First-principles data

Compound	Space group	Case	Method	Remark	Result
γ-Ti3O5	-	N_O center (site 1 of 3), 1 in every 20 substituted	GFN1-xTB (tight binding)	-	density of states N(E) averaged over approximately E_F ± 0.4 eV 1.308 states/eV per atom
WMo9Ge4Si2	P1, No. 1	Al_Si center (next to 10 Mo), 1 in every 4 substituted	r2SCAN+SOC	-	density of states N(E) averaged over approximately E_F ± 0.4 eV 0.578 states/eV per atom
Pd3In	Pmmn, No. 59	-	r2SCAN+rVV10	-	density of states N(E) averaged over approximately E_F ± 0.4 eV 0.442 states/eV per atom
Sr2TaNb4CO8	Fmm2, No. 42	middle dopant pair	optB88-vdW	-	density of states N(E) averaged over approximately E_F ± 0.4 eV 0.207 states/eV per atom
Ba3Sc2O7	I4/mmm	neutral Ba vacancy (12-fold site), 24-atom cell	HSE06	-	density of states N(E) averaged over approximately E_F ± 0.4 eV 0.856 states/eV per atom
Li2CaAg2As2	R-3m	neutral Ag vacancy, 28-atom cell	HSE06	-	density of states N(E) averaged over approximately E_F ± 0.4 eV 0.117 states/eV per atom
Nb3S4	P63/m, No. 176	-	rev-vdW-DF2	-	density of states N(E) averaged over approximately E_F ± 0.4 eV 0.445 states/eV per atom
Zr2S3	P-31c, No. 163	Ti_Zr center (site 2 of 3), 1 in every 16 substituted	GAM	-	density of states N(E) averaged over approximately E_F ± 0.4 eV 0.496 states/eV per atom
YTi2Co2	I4/mmm, No. 139	Fe_Co center, 1 in every 10 substituted	PBEsol	-	density of states N(E) averaged over approximately E_F ± 0.4 eV 0.871 states/eV per atom
Sc7Cl12	R-3, No. 148	Y_Sc center (6-fold site), 1 in every 14 substituted	r2SCAN	-	density of states N(E) averaged over approximately E_F ± 0.4 eV 0.702 states/eV per atom
cubic BaFeO3	Pm-3m, No. 221	-	r2SCAN+rVV10	-	density of states N(E) averaged over approximately E_F ± 0.4 eV 0.169 states/eV per atom; near-E_F spin polarization 38.60 %; maximum local spin moment 3.404 μB
MnRh2In	P4/mmm, No. 123	neutral In_Rh center, (001)-oriented, in-plane biaxial strain of -1%, supercell size 32 atoms	r2SCAN	-	density of states N(E) averaged over approximately E_F ± 0.4 eV 0.329 states/eV per atom; near-E_F spin polarization 31.16 %; net μ_spin per cell 37 μB; maximum local spin moment 4.009 μB
Ga4NP2Sb	P3m1, No. 156	neutral Va_Ga center (next to 3 P), cell size N_atoms = 32	r2SCAN	-	density of states N(E) averaged over approximately E_F ± 0.4 eV 0.131 states/eV per atom
β-Co	-	Rh_Co center, 1 in every 27 substituted	r2SCAN	-	density of states N(E) averaged over approximately E_F ± 0.4 eV 0.780 states/eV per atom; near-E_F spin polarization -62.74 %; net μ_spin per cell 48.15 μB; maximum local spin moment 1.871 μB
TaNbV2O6	R3, No. 146	W_Ta center, 1 in every 4 substituted	HSE06	-	density of states N(E) averaged over approximately E_F ± 0.4 eV 0.058 states/eV per atom; near-E_F spin polarization -97.23 %; net μ_spin per cell 15 μB; maximum local spin moment 2.284 μB
CaMg2LaAg4	R-3m, No. 166	neutral Mg_La center, cell size N_atoms = 32	PBEsol	-	density of states N(E) averaged over approximately E_F ± 0.4 eV 0.530 states/eV per atom
YPdAs	P4/nmm	Sb substituting for As, 1 in 8	rev-vdW-DF2	-	density of states N(E) averaged over approximately E_F ± 0.4 eV 0.166 states/eV per atom
Bi2Te3-type In2Te3	-	Ru_In center, 1 in every 14 substituted	r2SCAN+rVV10	-	density of states N(E) averaged over approximately E_F ± 0.4 eV 0.309 states/eV per atom
PtCu	Pm-3m, No. 221	-	HSE12s	doubtful: the average over energy may be far from the value at the Fermi level itself, and can even change the other way	density of states N(E) averaged over approximately E_F ± 0.4 eV 0.529 states/eV per atom
L21 TiCu2Al	-	-	HSE12s	-	density of states N(E) averaged over approximately E_F ± 0.4 eV 0.320 states/eV per atom
Fe7Co2Al3	Immm, No. 71	-	PBEsol	doubtful	density of states N(E) averaged over approximately E_F ± 0.4 eV 0.981 states/eV per atom
Ba2CoZnN	P4/mmm, No. 123	Al_Zn center, 1 in every 6 substituted	HSE06	-	density of states N(E) averaged over approximately E_F ± 0.4 eV 0.485 states/eV per atom
MnPd14Ga	P4/mmm, No. 123	neutral H_i center, cell size N_atoms = 32	HLE17	-	density of states N(E) averaged over approximately E_F ± 0.4 eV 0.911 states/eV per atom; near-E_F spin polarization -11.10 %; net μ_spin per cell 11.91 μB; maximum local spin moment 4.375 μB
LaZr2Ir2	I4/mmm, No. 139	neutral Va_Zr center, cell size N_atoms = 25	PBEsol	-	density of states N(E) averaged over approximately E_F ± 0.4 eV 0.825 states/eV per atom
MgY2In9	P4/mmm, No. 123	neutral Va_In center (site 1 of 4), cell size N_atoms = 24	PBEsol	-	density of states N(E) averaged over approximately E_F ± 0.4 eV 0.442 states/eV per atom
Ca6AgGa5	Cmmm, No. 65	-	BEEF-vdW	-	density of states N(E) averaged over approximately E_F ± 0.4 eV 0.505 states/eV per atom
ScSi2	C2/c	Lu substituting for Sc, 1 in 16	r2SCAN	-	density of states N(E) averaged over approximately E_F ± 0.4 eV 0.379 states/eV per atom
PdZn2F6	P-31m, No. 162	neutral Xe_i center, cell size N_atoms = 27	SG4	doubtful: a missing or small moment may come from starting with too little spin, or none	density of states N(E) averaged over approximately E_F ± 0.4 eV 0.242 states/eV per atom
SrRu2GeP	I4mm	Ca substituting for Sr, 11.1% Ca	r2SCAN+D3(BJ)-ATM	-	density of states N(E) averaged over approximately E_F ± 0.4 eV 0.428 states/eV per atom
Ba2Co2SiGe	Imma	-	SOGGA	-	density of states N(E) averaged over approximately E_F ± 0.4 eV 0.768 states/eV per atom
Sc5Sb4Bi	Immm	neutral Sc vacancy (site 1 of 3), 30-atom cell	PBEsol	-	density of states N(E) averaged over approximately E_F ± 0.4 eV 0.373 states/eV per atom
Mn3Co7Pt2	Pm	Ni substituting for Co (site 2 of 4), 1 in 14	PBEsol	doubtful	density of states N(E) averaged over approximately E_F ± 0.4 eV 1.328 states/eV per atom; near-E_F spin polarization 50.37 %; net μ_spin per cell 5.752 μB; maximum local spin moment 2.848 μB